Calculated properties

LDA gives the (110) surface of L10 MnGa (space group P4/mmm) (9.4 Å film) a surface energy of 1.89 J/m2. LDA predicts that the (100) ordered NiGe$_{0.5}$Si$_{0.5}$ surface (space group No. 4) (13.8 Å slab) (remark: doubtful: it includes the strain energy of another functional's geometry) has a surface energy of 0.88 J/m2.